Calculations on InAlSb2 in R3m (+0.8% uniaxial strain along [11-20]) with HSE06 yield a computed Eg^dir of 1.004 eV, a strain energy Es of 0.467 meV/atom and a uniaxial stress σ (positive in tension) of 0.580 GPa. Calculations on Zn₂CdSe₃ in Imm2, #44 (1 GPa) with LDA yield a computed Eg^dir of 0.906 eV.